Compound; Case; Functional; Remark; 0 K thermochemical limit for the reaction [eV]
gas-phase ion-pair formation e⁻ + InMe3(py) → InMe2(py)⁺ + CH3⁻ + e⁻; py: pyridine; PBE0-D3(BJ)//ωB97X-D3(BJ); not checked against measurements; 7.49